Calculated properties

Crystal	System	Theory	Remark	Reaction energy, ΔE [eV]
Si DB backed by three Si atoms near the Si(001)/HfO₂ interface	0.7 Å into the Si from interface 2, the lower (001) face of Si against HfO2, total charge 0, reaction: Si-H + NH3 → Si-NH2 + H2	HSE06	one path at one site in one model; an end point may not be fully relaxed; the products have a lower arrangement; not checked against measurements	-0.03
near-interface dangling-bond defect on a Si atom bonded to three O atoms, in SiO₂ on (001) silicon (model 3)	3.6 Å into the amorphous SiO2 from interface 2, total charge 0, reaction: Si-H + NH3 → Si-NH2 + H2	r2SCAN	one path at one site in one model; the reactants have a lower arrangement; the products have a lower arrangement; not checked against measurements	-0.29